Simulation summary

According to PBEsol at r2SCAN's lattice, the complex formed by tantalum on the zirconium site and silicon on the zirconium site in monoclinic ZrO2 (space group P2_1/c) (charge +1, C1 symmetry) has a mean separation of the defect's silicon atom from 3 neighbouring oxygen atoms of 1.674 Å.
At the DFT-r2SCAN level, an In atom (bonded to 6 O; 3.70 Å from the defect) at an O vacancy holding one H (charge +1; as H on metal; the missing O was bonded to 2 Ga and 1 Zn; nearest metals Ga at 1.8 Å, Zn at 1.9 Å, Ga at 2.8 Å, Ga at 3.2 Å and In at 3.5 Å) in non-crystalline In–Ga–Zn oxide with [In]:[Ga]:[Zn] = 10:1:1 (remark: not checked against measurements; a learned potential made the glass; without the cell's charged background, about 0.2 eV higher per unit of positive charge; with the core hole its sign may differ) shows an In 1s binding energy shift without final-state effects, relative to the In average in the defect-free film of -0.07 eV and an initial-state In 1s core-level binding energy shift relative to the same atom in the defect-free structure of 0.17 eV.